First-principles data

When Fe₃Co₂Ni (space group P4/mmm) is calculated with DFT-PBEsol, the lattice constant a is 2.835 Å and the lattice constant c is 8.193 Å.

When vanadium incorporated on the Nb sublattice in Hf₂Zr₃NbN₆ (space group P3m1) (site fraction 1/4) is calculated with DFT-PBEsol, the lattice constant a is 3.108 Å, the lattice constant c is 16.28 Å, the mean distance from the doped site to its 6 nearest neighbours is 2.185 Å and the change in volume per atom is -0.625 %.

We ran DFT-r2SCAN on a sheet of ZrSnS4 and found that its lattice constant a is 3.669 Å, its lattice constant b is 6.443 Å, its mean distance to the nearest neighbour is 2.560 Å, its height between the outermost atoms is 2.906 Å and its mean distance from Zr to its 6 nearest neighbours is 2.583 Å.

When Ru substituting for Ir in SrIr2 (space group Fd-3m) (6.25% Ru) is calculated with DFT-PBE, the lattice constant a is 7.768 Å, the mean distance from the doped site to its 6 nearest neighbours is 2.732 Å and the change in volume per atom is 0.635 %.

When ordered Hf₀.₅Zr₀.₅ (space group P6̄m2) is calculated with DFT-PBE, the lattice constant a is 3.217 Å and the lattice constant c is 5.128 Å.

When WGe (space group P213) is calculated with DFT-PBE, the lattice constant a is 5.004 Å, the density is 13.60 g/cm³, the mean distance to the nearest neighbour is 2.509 Å and the shortest distance between two atoms is 2.509 Å.

We ran DFT-PBEsol on Au incorporated on the Ni sublattice (next to 3 Al and 9 Ni) in Ni₃Al₄ (space group R3̄m) (8.33% Au-doped) and found that its lattice constant a is 2.758 Å, its lattice constant c is 42.36 Å, its mean distance from the doped site to its 12 nearest neighbours is 2.667 Å and its change in volume per atom is 2.161 %.

When C substituting for N (site 2 of 7) in Al4B4N7As (space group Pm) (3.57% C) is calculated with r2SCAN+rVV10, the lattice constant a is 7.010 Å, the lattice constant b is 2.857 Å, the lattice constant c is 9.902 Å, the mean distance from the doped site to its nearest neighbour is 1.466 Å and the change in volume per atom is 0.987 %.